DFT results

Q: What does DFT-r2SCAN give for a neutral Ta antisite on the Nb site (site 2 of 2) in tantalum niobium titanium carbide Ta4Nb2TiC7 [No. 8] (supercell size: 42 atoms, reference: pure elements)?
A: The E_f is -0.1 eV.

Q: What does DFT-r2SCAN give for a neutral Ga vacancy (site 2 of 3) in Ga3Al3N5P [Pm] (24-atom cell, from the pure elements)?
A: The E_f is 2.3 eV.

Q: What does DFT-r2SCAN give for a neutral Si vacancy in niobium platinum silicide Nb2PtSi2 [No. 127] (supercell size: 30 atoms, reference: pure elements)?
A: The E_f is 1.7 eV.

Task: estimate the DFT-PBEsol result for a neutral Te vacancy (site 2 of 2) in La6Sb2AsTe3 [No. 2] (supercell size: 36 atoms, reference: pure elements).
Answer: E_f 4.1 eV